crystal & symmetry & case & lab value & theory & remark & result \\
\hline
rhombohedral GeSe & R3m & neutral Ge vacancy, 32-atom cell, Ge-rich & - & DFT-PBEsol & - & formation energy 0.7 eV \\
Na$_{4}$Au$_{2}$SbAs & Amm2, no. 38 & - & - & DFT-PBE & - & hole mass (harmonic mean over directions) 0.296 m_e; shear modulus (Hill average) 13.63 GPa; Young's modulus (Hill average) 35.07 GPa; highest zone-centre vibration of the computed cell 210.5 cm⁻¹; energy of mixing from Na2AuSb and Na2AuAs in the Cmcm structure 4.382 meV/atom; Poisson's ratio (Hill average) 0.287 \\
InAlN2 & Pmn21 & - & - & PET-OMAD-S (machine-learned potential) & - & formation energy -0.7 eV/atom \\
Rh$_{2}$CoNiTiAl$_{3}$ & Amm2, no. 38 & - & - & PET-OMat-S (machine-learned potential) & doubtful: the cell and its end members may not have kept one structure & energy of mixing from Rh2CoNiAl4 and Rh2CoNiTi4 in the P4/mmm structure -24.68 meV/atom \\
GeSi5 & P3m1 & - & - & AM05 & doubtful: it includes the strain energy of another functional's geometry & formation energy 0.0 eV/atom \\
FeSb2 & - & (010) film, about 10 Å thick, with Sn for the outermost Sb & - & DFT-PBE & - & computed band gap 0.0 eV \\
Sr & - & (10-10) film, about 11 Å thick, with Pb for the outermost Sr & - & WC & doubtful: the average over energy may be far from the value at the Fermi level itself, and can even change the other way & density of states within about 0.2 eV of the Fermi level 1.105 states/eV per atom \\
HgZn$_{2}$Sn$_{3}$P$_{6}$ & P$\bar{4}$m2, no. 115 & substitutional Ga on the Sn site (GaSn) (site 2 of 2), 1 of 6 replaced & - & DFT-PBE & - & substitution energy 0.0 eV \\
Ru$_{3}$Pt & Imm2, no. 44 & - & - & MACE-MPA-0 (machine-learned potential) & - & volume 14 Å³/atom \\
galena (PbS) & Fm-3m & - & a = 5.936 Å (galena), density = 7.597 g/cm³ (galena, 298 K) & DFT-PBEsol & - & lattice constant a 5.902 Å; density 7.731 g/cm³; mean distance to the nearest neighbour 2.951 Å; mean distance from S to its 6 nearest neighbours 2.951 Å \\
(001) RhCo$_{2}$ surface & Immm, no. 71 & 7.7 Å slab & - & DFT-PBEsol & - & magnetic moment 1.4 μB/atom \\
(110) chalcopyrite-type ZnGeP$_{2}$ surface & - & 5.8 Å slab & - & DFT (LDA) & - & ionization potential 5.4 eV \\